We ran r2SCAN+U on Bi2NpMoO8 (space group C2/m) and found that its opposite-spin valence band edge below the VBM is 0.60 eV and its energy of the other spin channel's band edge above the conduction band minimum is 0.50 eV. We ran r2SCAN+U shifted to the HSE06 gap on CaGa2MoO6 (space group C2/c) and found that its n∞ is 2.02, its ε_inf is 4.06, its real refractive index (589 nm) is 2.05, its long-wavelength Δn is 0.184, its double refraction for 589 nm light is 0.150 and its direct-transition absorption onset at α = 1 × 10⁴ cm⁻¹ is 1.97 eV. We ran r2SCAN meta-GGA on Y2MnNi3Ge4 (space group P-4m2) and found that its ΔHf is -0.68 eV/atom. We ran r2SCAN meta-GGA on FePt4Ag (space group P4/mmm) and found that its DOS at the Fermi level (SOC included) is 0.67 per eV per atom. When ScPd14Cu (space group P4/mmm) is calculated with r2SCAN meta-GGA, the DOS at EF is 1.18 per eV per atom. We ran r2SCAN meta-GGA on Ba5SrMg6 (space group Immm) and found that its ΔHf is -0.05 eV/atom. When Ga2SiS (space group I-42d) is calculated with r2SCAN meta-GGA, the modulus of elasticity in shear is 40.9 GPa, the Young's modulus of elasticity is 102 GPa, the Poisson coefficient is 0.25, the mass density is 3.85 g/cm3, the modulus of hydrostatic compression is 68.8 GPa and the universal elastic anisotropy (AU) is 0.55. We ran r2SCAN meta-GGA on post-aragonite strontium carbonate and found that its C 2p orbital occupancy per atom is 1.4, its normalized first moment of the occupied C 2p projected density of states about the VBM is -6.16 eV, its O 2p orbital occupancy per atom is 4.9 and its normalized first moment of the occupied O 2p projected density of states about the VBM is -3.22 eV. We ran r2SCAN meta-GGA on Ca5Pd6Sn6 (space group Im-3m) and found that its DOS at the Fermi level (SOC included) is 0.33 per eV per atom. We ran r2SCAN+U+rVV10 on CsScCrCl6 (space group C2) and found that its average on-site plus induced spin moment μs per Cr is 4 μB. When Ag3InF8 (space group P1) is calculated with r2SCAN meta-GGA, the first-neighbor distance r(In–F) is 2.03 Å and the first-neighbor distance r(Ag–F) is 2.11 Å. When V3(PO4)4 (space group P21/c) is calculated with r2SCAN+U, the modulus of elasticity in shear is 37.2 GPa, the Young's modulus of elasticity is 90.4 GPa, the Poisson coefficient is 0.22, the mass density is 3.07 g/cm3, the modulus of hydrostatic compression is 47.1 GPa and the universal elastic anisotropy (AU) is 1.2. When Ba3CeHf2O9 (space group P-3m1) is calculated with r2SCAN meta-GGA, the mh* (ab plane) is 2.2 m_e and the c-axis hole effective mass is 1.9 m_e. When K3Na3CoF8 (space group R-3m) is calculated with r2SCAN+U, the theoretical E_gap is 4.00 eV. We ran r2SCAN shifted to the HSE06 gap on Hf2TiPd4Sb4 (space group I-42m) and found that its n∞ is 4.15, its ε_inf is 17.2, its real refractive index (589 nm) is 5.22, its long-wavelength Δn is 0.089, its double refraction for 589 nm light is 0.857 and its direct-transition absorption onset at α = 1 × 10⁴ cm⁻¹ is 1.35 eV. When TiCoIr2 (space group P4/mmm) is calculated with r2SCAN meta-GGA, the electric field gradient Vzz at Ti is -1.25 ×10²¹ V/m², the asymmetry parameter η of the Ti EFG tensor is 0.00, the magnitude of the Ti quadrupole coupling constant is 7.47 MHz, the Ti NQR frequency ν_NQR (highest line) is 1.60 MHz, the electric field gradient Vzz at Co is -2.94 ×10²¹ V/m² and the asymmetry parameter η of the Co EFG tensor is 0.00.